Calculated properties

compound; theory; remark; closest Ir-Ir approach [angstrom]
Σ19 (116)[1-10] symmetric tilt grain boundary in fcc Ir; r²SCAN; "may include another fault beside the boundary; may depend on the cell's size"; 2.58